Computed values

rhombohedral K2Cd3F8 (space group R-3m)
functional: r²SCAN
net magnetic moment: 0.0 μB/atom

orthorhombic Ni2Rh (space group Cmcm)
functional: r²SCAN
net magnetic moment: 0.9 μB/atom

rhombohedral ordered LiTa0.75Nb0.25O3 (space group R3)
functional: r²SCAN
net magnetic moment: 0.0 μB/atom

monoclinic ordered MgSiAs0.5P1.5 (space group C2)
functional: r²SCAN
net magnetic moment: 0.0 μB/atom

zinc-blende GaAs (space group F-43m)
functional: r²SCAN+rVV10
net magnetic moment: 0.0 μB/atom

orthorhombic PbAl2O4 (space group Ama2)
functional: r²SCAN
net magnetic moment: 0.0 μB/atom

monoclinic SrGeS3 (space group P2_1/c)
functional: r²SCAN+rVV10
net magnetic moment: 0.0 μB/atom

tetragonal LaAlGe (space group I4_1md)
functional: r²SCAN
net magnetic moment: 0.0 μB/atom

2H-WSe2 (space group P63/mmc)
functional: r²SCAN+rVV10
net magnetic moment: 0.0 μB/atom

Hf3NiC (space group Cmcm)
functional: r²SCAN
net magnetic moment: 0.0 μB/atom

Tl2ZrO3 (space group P21/m)
functional: r²SCAN
net magnetic moment: 0.0 μB/atom

cubic HfZn5 (space group F-43m)
functional: r²SCAN
net magnetic moment: 0.0 μB/atom

tetragonal TaCo4Ga3 (space group I4/mmm)
functional: r²SCAN
net magnetic moment: 0.3 μB/atom

AcVO3 (space group Pm-3m)
functional: r²SCAN
net magnetic moment: 0.0 μB/atom

TiTaC2 (space group P4/mmm)
functional: r²SCAN
net magnetic moment: 0.0 μB/atom

MnGe2 (space group I4/mcm)
functional: r²SCAN
net magnetic moment: 0.0 μB/atom

rhombohedral Y4Ti3SnO14 (space group R-3m)
functional: r²SCAN
net magnetic moment: 0.0 μB/atom

tetragonal BiCuOTe (space group P4/nmm)
functional: r²SCAN+rVV10
net magnetic moment: 0.0 μB/atom

orthorhombic Y2Ni3Si5 (space group Ibam)
functional: r²SCAN
net magnetic moment: 0.0 μB/atom

tetragonal ZnBe3Te4 (space group I-42m)
functional: r²SCAN
net magnetic moment: 0.0 μB/atom

rhombohedral HgGa4Sb4Te (space group R3m)
functional: r²SCAN+rVV10
net magnetic moment: 0.0 μB/atom

hexagonal Hf2S (space group P6_3/mmc)
functional: r²SCAN
net magnetic moment: 0.0 μB/atom

monoclinic YZr5N6 (space group C2/m)
functional: r²SCAN
net magnetic moment: 0.0 μB/atom

orthorhombic CoGe2 (space group Cmce)
functional: r²SCAN
net magnetic moment: 0.0 μB/atom

cubic TaV (space group Pm-3m)
functional: r²SCAN+rVV10
net magnetic moment: 0.0 μB/atom

tetragonal PrPd2Si2 (space group I4/mmm)
functional: r²SCAN
remark: 4f moments left out
net magnetic moment: 0.0 μB/atom

AlB2-type VB2 (space group P6/mmm)
functional: r²SCAN
net magnetic moment: 0.0 μB/atom

orthorhombic Pt2PdSi (space group Cmcm)
functional: r²SCAN
net magnetic moment: 0.0 μB/atom

BiScO3 (space group C2/c)
functional: r²SCAN
net magnetic moment: 0.0 μB/atom

monoclinic Mn2Fe3Ga3 (space group Cm)
functional: r²SCAN
net magnetic moment: 0.0 μB/atom

chalcopyrite BeSiAs2 (space group I-42d)
functional: r²SCAN+rVV10
net magnetic moment: 0.0 μB/atom

orthorhombic CaCu6Ge2 (space group Cmcm)
functional: r²SCAN
net magnetic moment: 0.0 μB/atom